Computed values

formula  space group  system  functional  average volume per atom [A^3/atom]
VN2S6  R3  -  r²SCAN+D3(BJ)  17.2
MgSnO3  R32  -  DFT-PBEsol  11.3
Si5CGe4  I-4m2  -  PET-OMAD-S (machine-learned potential)  18.6
MgTiGa2  P4/mmm  uniaxial strain ε = -0.8% along [001]  DFT-HSE06  16.2